Q: What does r²SCAN give for a freestanding 0.62-nm-diameter nanowire oriented along the [0001] direction of tantalum nitride in P-6m2 (8 atoms per repeat, as Ta4N4) (remark: partly reconstructed from the ideal cut; magnetic here, unlike the bulk, perhaps spuriously)?
A: The mean change in bond length after relaxation, relative to the as-cut structure is 2.4 % and the maximum wire width measured from nucleus to nucleus is 4.6 Å.

Task: estimate the B2GP-PLYP-D3(BJ)//ωB97X-D3(BJ) result for the gas-phase dissociative electron attachment e⁻ + ZrF4(OMe2) → ZrF3(OMe2) + F⁻ (remark: not checked against measurements).
Answer: 0 K thermochemical threshold energy 3.43 eV

Task: estimate the transition-state theory on rev-vdW-DF2//r2SCAN+rVV10 result for bis(ethylcyclopentadienyl)ruthenium adsorbed on clean, unfunctionalized surface of amorphous Al2O3 (1.11 nm² cell, gas at 10 Pa) (remark: this method missed its lab check on desorption; includes a rearrangement of the surface; one patch of a glass that a learned potential made).
Answer: log10 θ_eq of the intact molecule at 250 °C, neglecting reactions -0.7

Task: estimate the HSE06 on r2SCAN geometries result for a Ga atom (bonded to 5 O; to 4 O without the defect; 3.67 Å from the defect) at an O vacancy holding one H (charge +1; as H on metal; the missing O was bonded to 1 In and 3 Ga; nearest metals Ga at 2.1 Å, Ga at 2.1 Å, In at 2.2 Å, Ga at 2.4 Å and Ga at 3.2 Å) in a-In-Ga-O (cation ratio In:Ga = 1:2) (remark: such values missed their lab check; a learned potential made the glass; the sign means little, as η is near 1).
Answer: ⁷¹Ga QCC (C_Q) 15.6 MHz

Q: What does HSE06 on r2SCAN geometries give for an In atom (bonded to 6 O; 3.23 Å from the defect) at an O vacancy holding one H (charge -1; as H on metal; the missing O was bonded to 1 In and 2 Ga; nearest metals Ga at 1.6 Å, In at 1.6 Å, Ga at 2.2 Å, In at 3.1 Å and Ga at 3.6 Å) in InGaZnO4 quenched into the amorphous state at 3 K ps⁻¹ (remark: such values missed their lab check, which had only other elements; a learned potential made the glass; metals trap two of the electrons, and in HSE06 such forms are almost never as stable as charge +1)?
A: The ¹¹⁵In quadrupole coupling C_Q (eQV_zz/h) is -272 MHz.

Task: estimate the r2SCAN-D4/SMD//B3LYP-D4 result for the breaking of the germanium–germanium bond in Ge(SiH3)2(OH)-GeH3 (a molecular model of SiGe) by the HF2⁻ ion in water (3 further explicit waters, etchant at 1 mol/L, direct path with no adduct) (remark: this method missed its lab check).
Answer: ΔG_RC relative to isolated reactants (T = 25 °C) 19.3 kJ mol⁻¹, TS1 Gibbs energy minus the sum of the isolated reactant Gibbs energies (Ge-F formation, Ge-Ge scission, T = 25 °C) 123.8 kJ mol⁻¹, Gibbs energy of the first intermediate relative to the separated reactants (with the bond broken and a new group on the center, 25 °C) 110.9 kJ/mol, ΔG(isolated reactants → TS2) at 25 °C (Ge-F formation and 2 H transfers in TS2) 126.7 kJ mol⁻¹, ΔG of the second intermediate vs. separated reactants (bond broken, new group bound to the center, 25 °C) 116.0 kJ mol⁻¹ and Gibbs energy ΔG of the post-reactive complex relative to the reactants at infinite separation (25 °C) 14.9 kJ mol⁻¹

Q: What does LDA give for Sc-doped monoclinic Hf0.5Zr0.5O2 (P21/c) with Sc on 18.8% of cation sites and charge-compensating vacancies on 4.69% of O sites (stress-free, one quasi-random Hf13Zr13Sc6O61 cell) (remark: not checked against measurements)?
A: The mean optical dielectric constant is 4.99.

Q: What does r2SCAN-D4//ωB97X-D3(BJ) give for dissociative electron ionisation of an isolated GeH3Br molecule into GeH2Br⁺, atomic hydrogen and 2 outgoing electrons (remark: not checked against measurements)?
A: The 0 K thermochemical threshold energy is 11.33 eV.

Q: What does r2SCAN+rVV10//rev-vdW-DF2 give for the removal of one Cl from adsorbed cyclopentadienyltitanium trichloride by AlCl2* to give CpTiCl2* and AlCl3* on Al-terminated Al3Ti(110) (remark: this method puts whole depositions too far uphill; may include the slab's own magnetism)?
A: The energy of reaction with all species adsorbed separately is -1.11 eV.

Task: estimate the transition-state theory on r2SCAN+rVV10 result for the reaction Ru(EtCp)(dmpd) → C14H19Ru* + H* (by C-H scission; Ru(EtCp)(dmpd) = (2,4-dimethylpentadienyl)(ethylcyclopentadienyl)ruthenium) on bare W(110) (1.13 nm² cell, gas at 10 Pa) (remark: this method missed its lab check on sticking probabilities; crowded by its periodic images; from a constrained structure, not a true saddle; other bonds change too; the adsorbed molecule has a nearly broken bond; with estimated vibrations).
Answer: log10 of the net rate per site in s⁻¹ at 150 °C, ignoring competing reactions -11.3, log10 of the net rate per site in s⁻¹ at 250 °C, ignoring competing reactions -6.3, log10 of the net rate per site in s⁻¹ at 350 °C, ignoring competing reactions -3.0 and log10 of the net rate per site in s⁻¹ at 450 °C, ignoring competing reactions -0.6

Q: What does r2SCAN + dilute-defect thermodynamics with r2SCAN vibrations give for Ta_Al antisite paired with an Al interstitial in tantalum trialuminide in I4/mmm (lowest such form found, D022 structure) (remark: not checked against measurements)?
A: The base-10 logarithm of the equilibrium number of defects per lattice site at 400 °C in the stoichiometric compound is -41.3, the log10 of the equilibrium defect concentration per lattice site at 400 °C with 0.2 at.% excess Al is -48.7 and the log10 of the equilibrium defect concentration per lattice site at 400 °C with 0.2 at.% excess Ta is -35.7.

Task: estimate the HSE06 on r2SCAN geometries result for an O atom (bonded to 2 In and 1 Zn at 2.00 to 2.11 Å) in amorphous InGaZnO_x (In/Ga/Zn molar ratio 2/1/1) (defect-free, quenched sample 1) (remark: such values missed their lab check; a learned potential made the glass; the sign means little, as η is near 1).
Answer: ¹⁷O C_Q -2.74 MHz

Task: estimate the r2SCAN+rVV10 result for Y adatom on free-standing monolayer 2H-WS2 (remark: the carrier is lower when delocalised; the same atoms are lower as another defect; such values missed their lab check).
Answer: (0/−) thermodynamic transition level above the valence band edge 2.43 eV, (0/−) thermodynamic transition level below the conduction band edge -0.45 eV and vacuum-referenced (0/-1) charge transition level -3.53 eV

Task: estimate the ωB97X-D3(BJ) result for gaseous SnCl4(py)⁻ (doublet, anion of: tetrachloro(pyridine)tin).
Answer: charge on the Sn atom from Hirshfeld population analysis (HPA) 0.35 e, lowest net atomic charge on Cl from Hirshfeld population analysis -0.36 e, most positive Hirshfeld charge on a single Cl atom -0.30 e, Hirshfeld charge on the pyridine ligand 0.01 e, Sn Hirshfeld spin population 0.41 and minimum stockholder (Hirshfeld) spin population at an individual Cl atom 0.05

Task: estimate the scalar-relativistic LDA result for an isolated Te⁰–Ba⁰ atom pair (lowest electronic state found, head-on collision, by centre-of-mass energy) (remark: not checked against measurements).
Answer: distance of closest approach at 1000 eV 0.746 Å and distance of closest approach at 3000 eV 0.536 Å

Q: What does r²SCAN give for an O atom (bonded to 2 In and 1 Ga; 2.99 Å from the defect) at interstitial H (charge -1; as H on metal; nearest metals Ga at 1.7 Å, In at 2.0 Å, In at 2.7 Å, Ga at 3.0 Å and In at 3.6 Å) in a-In-Ga-O (cation ratio In:Ga = 1:1) (remark: such values missed their lab check; a learned potential made the glass; usually not the lowest form at this charge; the sign means little, as η is near 1)?
A: The ¹⁷O C_Q is -4.86 MHz and the quadrupolar asymmetry parameter η_Q is 0.94.